Calculated properties

crystal & system & method & remark & result \\
\hline
hydroxylated anatase TiO$_{2}$(001) surface with a terminal OH density of 4.7 nm⁻² & reaction OH* + H2O2 → OOH* + H2O (surface group's replacement), A = 1.28 nm² per surface cell & r²SCAN+rVV10 & not checked against measurements & E$_{ads}$ of the unreacted molecule (negative = bound) -0.89 eV; reaction energy after desorption of the gaseous product, relative to the separated reactants -0.06 eV; reaction energy ΔE, separated reactants → separated products, at the most favorable site found -0.35 eV; reaction energy to the adsorbed product state, referenced to the separated reactants, before desorption -0.77 eV; energy needed to release the adsorbed product into the gas phase 0.71 eV \\
β-Si$_{3}$N$_{4}$(0001) with 6.0 NH$_{2}$/nm² and 6.0 NH/nm² & loss peak (mostly the antisymmetric N-H stretch of weakly hydrogen-bonded NH2 bonded to Si) in the infrared difference spectrum (after less before, reacting groups only, field normal to the surface, 20 cm-1 line width) of the step N-H* + SiMe3Cl → N-SiMe3* + HCl, in-plane cell area of 1.5 nm² & r²SCAN+rVV10 & such values missed their lab check in r2SCAN+rVV10; the product may have lower forms & harmonic vibrational frequency 3598 cm^-1 \\
rearranged form of amorphous HfO2 with F, then modified (O replaced by 2 F: 3.3 per nm²) & recoil ejection of HfF from the surface, center-of-mass impulse on HfF along the outward normal, with its Hf atom 1.82 Å below the highest atom and 6 Hf-F bonds to the substrate, cell area 1.19 nm², T = 0 K & PBEsol on r²SCAN geometries & not checked against measurements; a learned potential made the glass & ΔE for removal of neutral HfF to infinity (all atoms frozen) 21.50 eV \\
MgCp2 adsorbed on bare InP(110) & molecular adsorption, coverage 0.68 nm⁻² & RPBE-D3//r²SCAN+rVV10 & the same calculation in r2SCAN+rVV10 missed its lab check; partly dissociated, with a bond stretched by over 18% & adsorption energy (negative if bound) -1.09 eV \\
anatase TiO2 with 3 B for Ti and 1 interstitial B in 16 formula units & lowest arrangement found, stress-free, space group P1, the ideal anatase cell's axes a ≤ b & r²SCAN+rVV10 & not checked against measurements; includes local shifts around the defects & average polar shift of Ti in the a direction 0.016 Å; average polar shift of Ti in the b direction 0.033 Å; average c-axis polar displacement of titanium atoms 0.005 Å; polarization P from ionic displacements and formal charges 12.2 μC/cm² \\
otherwise clean Ge(001)-2×1 & reaction SiH2CH3* → SiH(CH3)* + H* (decomposition of an adsorbed fragment; the group's H moves to a surface Ge atom that is bonded to its site, and its Si atom bonds to a surface Ge atom that is bonded to its site) at neighbouring atoms of two dimers in one row (Ge-SiH2CH3 and Ge-H), 2.56 nm² cell & HSE06-D3(BJ)//r²SCAN+rVV10 & not checked against measurements; the reference surface relaxed to a lower form & reaction energy to the product, at the best site found 0.04 eV \\
Na atom dissolved interstitially in amorphous HfAl$_{2}$O$_{5}$ & charge state q = +1, electron chemical potential at midgap, average over the cells' most stable sites & r²SCAN+rVV10 on r²SCAN geometries & not checked against measurements; a learned potential made the glass; the glass settled further in some cells & heat of solution relative to bulk Na -1.83 eV; formation energy with μ_Na set to the energy of an isolated Na atom -2.96 eV \\
dissociation of adsorbed SiH$_{3}$N(CH$_{3}$)$_{2}$ into adsorbed N(CH$_{3}$)$_{2}$ and SiH$_{3}$ on the (110) surface of tetragonal MoSi$_{2}$, Mo/Si-terminated & - & harmonic transition-state theory on r²SCAN+rVV10//rev-vdW-DF2 & the same calculation in rev-vdW-DF2 missed its lab check on barriers & log10 of the forward rate constant in s⁻¹ at 200 °C 3.0; log10 of the forward rate constant in s⁻¹ at 300 °C 4.7; log10 of the forward rate constant in s⁻¹ at 400 °C 5.9; log10 of the backward rate constant in site⁻¹ s⁻¹ at 300 °C and unit coverages 6.4; common logarithm of the reaction probability per molecule striking the surface from the gas at 300 °C 0.0 \\
bare hexagonal La$_{2}$O$_{3}$(0001) & ordered monolayer of the amine C12H27N (R-NH2 → RNH2*, R = dodecyl), coverage 4.99 molecules nm⁻², 2 per surface cell & BEEF-vdW on rev-vdW-DF2 geometries & not checked against measurements & reaction energy per molecule relative to the uncoated surface and gas-phase molecules (negative = favorable) -0.38 eV \\
(2×2)-O/Ru(0001), 0.25 ML in hcp hollow sites & band of the Mo-Cl stretch of Cl bonded to Mo and Ru (one mode per cell) at the reacting site after the step MoO2Cl2 → MoO2Cl* + Cl*, in-plane cell area of 1.0 nm² & r²SCAN+rVV10 & not checked against measurements; the product may have lower forms & out-of-plane IR intensity per cell 0.9 km/mol \\
sapphire (alumina) & aluminum-site zinc paired with aluminum-site carbon, lowest-energy structure taken separately for each charge & DD-r²SCAN & the supercell may bias an open shell's anisotropy; not checked against measurements & lowest principal value of the elastic dipole tensor for q = +1, E$_{F}$ = E$_{VBM}$ (positive = expansive) 4.4 eV; elastic dipole P$_{mid}$ (intermediate eigenvalue, positive for outward expansion of the crystal), charge +1, E$_{F}$ = VBM 6.7 eV; highest elastic dipole principal value for the defect with charge +1, Fermi level at the top of the valence band (expansion positive) 24.9 eV \\
gas-phase dissociative ionization e⁻ + PCl2(OtBu) → PCl2 + OtBu⁺ (rearranged) + 2 e⁻ & - & CCSD(T)//ωB97X-D3(BJ) & not checked against measurements & thermochemical threshold at 0 K 9.68 eV \\
vacancy on the Si site near the interface of SiO$_{2}$ and relaxed Si$_{0.25}$Ge$_{0.75}$ (001) & 1.0 Å into the Si0.25Ge0.75 from interface 1, at a site bonded to 1 Ge + 1 O + 2 Si & HSE06 & one site in one model; a nearby site is lower; a lower state of another sort isn't counted; includes a wider rearrangement of the stack; its rebonding leaves an atom further out short of a bond; this method missed its lab check; includes rebonding & trap energy E$_{T}$ − E$_{v}$ in Si$_{0.25}$Ge$_{0.75}$ band-edge reference, vertical transition -1 → 0 -0.05 eV; relaxation energy after the vertical transition from charge -1 to 0 0.28 eV; ΔQ (0/-1) 14.2 amu^½ Å \\
the reaction Al(CH3)3* → Al(CH3)2* + CH3* on Al-terminated Al3Ta(110) precovered with 17.2 Al per nm² & 1.4 nm² cell & optB88-vdW//rev-vdW-DF2 & the same calculation in rev-vdW-DF2 missed its lab check on clean surfaces' barriers; the surface itself rearranges & activation barrier relative to the adsorbed reactant 0.16 eV; reverse barrier referenced to the products adsorbed separately 0.21 eV; saddle-point energy with respect to the gaseous reactant -0.63 eV \\
H interstitial close to the Si(111)/SiO$_{2}$ interface & position 5.3 Å into a-SiO$_{2}$ from interface 2, 1 O nearest neighbours at charge +1, 1 Si nearest neighbours at charge -1, E$_{F}$ at the top of the Si valence band, chemical potential set by H$_{2}$ molecules & HSE06 & one site in one model; its depth differs with its charge; not checked against measurements & E^f (q = +1) 0.89 eV \\
Rh(CH$_{2}$CHCH$_{2}$)(CO)$_{2}$ + N$_{2}$O → RhO(CH$_{2}$CHCH$_{2}$)(CO)$_{2}$ + N$_{2}$ (O transfer, gas phase) & - & PW6B95-D3(BJ)//ωB97X-D3(BJ) & the same calculation in ωB97M-V missed its lab check on activation energies; part of the path wasn't followed, so the barrier may be higher; a far lower saddle may exist & ΔH‡(298 K) relative to separated reactants on the singlet surface 186.6 kJ/mol \\